First-principles data

With r2SCAN molecular dynamics, we obtain for a primary knock-on silicon atom in silicon nitride (Si3N4) (β-Si3N4 structure, PKA coordinated by 4 N, 182-atom supercell, 0 K, recoil direction ~3° from [10-10] and 51° from the direction to a bonded neighbor, impact parameter 1.1 Å with the Si atom 2.8 Å ahead, single trajectory at a PKA energy of 35.7 eV) a number of vacant N sites left of 0.00, a number of vacant Si sites left of 1, a number of atoms left out of place (interstitial, shifted or on another element's site) of 1, a number of atoms that took a like atom's site of 0.00 and a final distance of the struck atom from its site of 2.9 Å.
Calculations on a recoiling O atom in Si2N2O (sinoite structure, axes c < b < a, bonded to 2 Si, 200-atom cell at 0 K, kicked about 3° off [0-10], 100° from pointing at a bonded neighbour, one trajectory after a recoil of 13.1 eV) with r2SCAN molecular dynamics yield a number of vacant N sites left of 0.00, a number of vacant O sites left of 1, a number of vacant Si sites left of 0.00, a number of atoms left out of place (interstitial, shifted or on another element's site) of 1, a number of atoms that took a like atom's site of 0.00 and a final distance of the struck atom from its site of 3.1 Å.